First-principles data

With LDA, we obtain for a LaCoC2(110) slab (Amm2) (11.8 Å slab) an EA of 3.26 eV.
With optB88-vdW, we obtain for a Ni-on-Pd substitution (4-fold site) in La2Pd3IrSn4 (C222) (on 1 of 9 sublattice sites) (remark: doubtful: it includes the strain energy of another functional's geometry) a substitution energy E_sub of 0.69 eV.
With PBEsol, we obtain for a Fr2Ni3S4(110) slab (Fmmm) (7.6 Å slab) a surface energy σ of 0.78 J/m^2.
With PBEsol, we obtain for the neutral Re vacancy in Rb2ReCl6 (Fm-3m) (36 atoms/cell) (remark: not the ground state) a net μ_spin per cell of 5 μB and a largest on-site spin moment of 1.192 μB.
Calculations on a LaYAuZn(110) slab (P4mm) (10.2 Å slab) with vdW-DF-C09 yield a work function φ of 2.54 eV.
With r²SCAN, we obtain for TiNbCo2Al2 (Pm) a V/N of 13.8 Å³ per atom.
Calculations on WSnS2Se2 (Cm) with r2SCAN+rVV10 yield an average spacing between adjacent layers of 6.169 Å.
Calculations on the neutral N vacancy (site 4 of 8) in In2Ga3Al3N8 (Cm) (32-atom supercell, referenced to the pure elements) with PBEsol yield a defect formation energy of 5.32 eV.
Calculations on a Cu-on-Ni substitution in SrRuNiSi2 (I-4m2) (on 1 of 5 sublattice sites) with PBEsol yield a substitution energy E_sub of 0.94 eV.
With PET-OMAD-S (machine-learned potential), we obtain for Cd4ZnHgS3Te3 (Cm) a G_Hill of 15.61 GPa, a VRH-averaged elastic modulus E of 42.29 GPa, a frequency of the highest optical mode at Γ in the computed cell of 281.7 cm⁻¹, a mixing energy relative to Cd4Hg2S3Te3 and Cd4Zn2S3Te3 in the Cm structure of -4.430 meV/atom, a polycrystalline Poisson's ratio ν (Hill average) of 0.355 and a speed of sound (longitudinal, polycrystalline) of 3.436 km s⁻¹.
With HSE06, we obtain for the neutral N vacancy (site 2 of 2) in Zr8In2C3N3 (P-3m1) (48-atom supercell, referenced to the pure elements) (remark: doubtful: it includes the strain energy of another functional's geometry) a defect formation energy of 4.11 eV.
With vdW-DF3-opt1, we obtain for an Au3Sn2Sb2(110) slab (C2/m) (4.0 Å slab) (remark: doubtful) a D(E) averaged from about 0.2 eV below to about 0.2 eV above E_F of 0.499 states/eV per atom.
Calculations on Mo5S3Se7 (Cm) with r2SCAN+D3(BJ) yield a lattice parameter along the a axis of 15.97 Å, a lattice parameter b of 3.264 Å, a unit cell dimension c of 11.35 Å, a density of 6.338 g/cm^3, a ⟨d_NN⟩ of 2.463 Å and a β (conventional cell) of 92.05 °.
With PBEsol, we obtain for a CsClF6(11-20) slab (R-3) (7.9 Å slab) a surface energy σ of 0.05 J/m^2.
Calculations on the (010) surface of TiSnS4 (P21/c) (9.2 Å film) with LDA yield an IP of 5.48 eV.
Calculations on UCoGe (Pnma) with PBEsol yield a formation energy from the elements of -0.34 eV atom⁻¹.
Calculations on the neutral Te vacancy (site 2 of 2) in Zn4SSeTe2 (R3m) (32-atom supercell, referenced to the pure elements) with vdW-DF-C09 (remark: doubtful: it includes the strain energy of another functional's geometry) yield a defect formation energy of 3.74 eV.
Calculations on Li2RaGeTe3Se (Cm) with PBEsol yield a V/N of 30.5 Å³ per atom.
Calculations on Ag substituting for Au (3-fold site) in Y3Au4Si4 (Immm) (25% Ag) with r²SCAN yield a D(E) averaged from about 0.4 eV below to about 0.4 eV above E_F of 0.353 states/eV per atom.
Calculations on a Cl-on-Se substitution (6-fold site) in YSc6Se8 (I4/mmm) (on 1 of 16 sublattice sites) with PBEsol yield a D(E) averaged from about 0.4 eV below to about 0.4 eV above E_F of 0.463 states/eV per atom.
Calculations on a neutral Cu vacancy (next to 4 Co, 6 Cu and 2 Ni) in Co3NiCu4 (Amm2) (32-atom cell, from the pure elements) with PBEsol yield a defect formation energy of 1.49 eV.
With PBEsol, we obtain for Ti2Ag3 (I4/mmm) a net magnetic moment μ of 0.26 μB per atom.
With SG4, we obtain for MgRu2Al3 (P4/mmm) (remark: doubtful) a D(E) averaged from about 0.4 eV below to about 0.4 eV above E_F of 0.301 states/eV per atom.
With r2SCAN+SOC, we obtain for a neutral Au interstitial in Au5Ag4Zn4 (P-1) (26-atom supercell, referenced to the pure elements) (remark: doubtful: it includes the strain energy of another functional's geometry) a defect formation energy of 0.90 eV.
Calculations on a RuIr3(0001) slab (P6_3/mmc) (10.9 Å slab) with PBEsol yield a D(E) averaged from about 0.2 eV below to about 0.2 eV above E_F of 1.179 states/eV per atom.
Calculations on an Ag5Cu2(11-20) slab (R-3m) (7.0 Å slab) with AM05 (remark: doubtful) yield a D(E) averaged from about 0.2 eV below to about 0.2 eV above E_F of 0.334 states/eV per atom.
Calculations on Sc4Ru3Ga (R-3m) with HSE06 yield a D(E) averaged from about 0.4 eV below to about 0.4 eV above E_F of 0.409 states/eV per atom.
Calculations on MgAlSbTe (Cm) with PBEsol yield a G_Hill of 18.45 GPa, a VRH-averaged elastic modulus E of 48.58 GPa, a polycrystalline Poisson's ratio ν (Hill average) of 0.316, a speed of sound (longitudinal, polycrystalline) of 4.146 km s⁻¹, a v_t (polycrystal) of 2.150 km s⁻¹ and a Debye temperature from elastic wave velocities of 227.4 K.
Calculations on a neutral S vacancy in a sheet of RuS (36-atom cell) with r2SCAN+SOC yield a D(E) averaged from about 0.4 eV below to about 0.4 eV above E_F of 0.492 states/eV per atom.
With optPBE-vdW, we obtain for Fe substituting for Si in high-pressure clinoenstatite (MgSiO3) (C2/c) (8.33% Fe) a net μ_spin per cell of 3.999 μB and a largest on-site spin moment of 3.027 μB.
With HLE17, we obtain for a Rh-on-Co substitution (next to 8 Co and 4 Cu) in Co3Ni4Cu (P4mm) (16.7% Rh doping) a D(E) averaged from about 0.4 eV below to about 0.4 eV above E_F of 0.972 states/eV per atom, a degree of spin polarisation around E_F of -73.99 %, a net μ_spin per cell of 13.95 μB and a largest on-site spin moment of 1.868 μB.
With LDA, we obtain for a sheet of TaMo2S3Se3 (Cm) (layer number N = 1) a D(E) averaged from about 0.2 eV below to about 0.2 eV above E_F of 0.390 states/eV per atom.